First-principles data

second transition state (TS2) on the pathway in which NH<sub>2</sub>O⁻ attacks Ge(SiH<sub>3</sub>)<sub>3</sub>-SiH<sub>3</sub> (a cluster representing SiGe) in water and breaks its Ge–Si bond, 3 further explicit waters, etchant at 1 mol/L, direct path with no adduct; at this point: Ge-O forms and H transfer by ωB97M-V/SMD//B3LYP-D4 -> IAO charge on the central Ge atom 0.31 e, IAO partial charge of the leaving silicon atom 0.02 e, Wiberg bond index of the forming Ge–O bond 0.15
third intermediate in the aqueous oxidation of the Ge-Si bond of Ge(SiH3)2(OH)-SiH3 (a cluster model of SiGe) by H2O2, 3 further explicit waters, etchant at 1 mol/L, multistep oxidation; at this point: with the bond broken and nothing in its place by ωB97M-V/SMD//B3LYP-D4 -> IAO charge on the central Ge atom -0.09 e, IAO partial charge of the leaving silicon atom 1.01 e
second transition state in the aqueous oxidation of the Ge-Ge bond of Ge(OH)F2-GeH3 (a cluster model of germanium) by H2O2, 3 further explicit waters, etchant at 1 mol/L, multistep oxidation; at this point: H transfer by ωB97M-V/SMD//B3LYP-D4 -> IAO charge on the central Ge atom 0.97 e, IAO partial charge of the leaving germanium atom 0.82 e
intermediate in the aqueous cleavage of the Ge-Ge bond of GeH3-GeH3 (a cluster model of germanium) by OH⁻ with N(CH3)4⁺, 3 further explicit waters, etchant at 1 mol/L, its parts already together, direct path with no adduct; at this point: with the bond broken and a new group on the center by ωB97M-V/SMD//B3LYP-D4 -> IAO charge on the central Ge atom 0.80 e, IAO partial charge of the leaving germanium atom -0.40 e, Wiberg bond order (WBO) of the new germanium–oxygen bond 0.72
second intermediate in the aqueous cleavage of the Ge-Si bond of GeH(OH)<sub>2</sub>-SiH<sub>3</sub> (a cluster model of SiGe) by water (helped by NH<sub>3</sub>), 3 further explicit waters, etchant at 1 mol/L, associative path; at this point: with the bond broken and a new group on the center by ωB97M-V/SMD//B3LYP-D4 -> IAO charge on the central Ge atom 1.48 e, IAO partial charge of the leaving silicon atom -0.29 e